Simulation summary

## CHCHC(O)CCHC(ads) → CCHC(O)CCHC(ads) + H(ads) on the Mo(110) surface
RPBE//rev-vdW-DF2 results
remark: not checked against measurements
ΔE of reaction with adsorbates at infinite separation: -0.32 eV

## bare ruthenium(0001), reaction C5H14NSi* + H2 → SiMe3(NMe2) + H* at a full inhibitor layer of (dimethylamino)trimethylsilane (bound by SiMe3(NMe2) → SiC5H14N* + ½ H2; 1.9 per nm²), supercell area of 1.57 nm²
r²SCAN+rVV10 results
remark: this method missed its lab check on layers' densities and losses
adsorbed-product state energy with respect to the isolated reactants: -0.58 eV
energy of the separated products relative to the separated reactants: 0.61 eV
energy required to desorb the gaseous product: 1.19 eV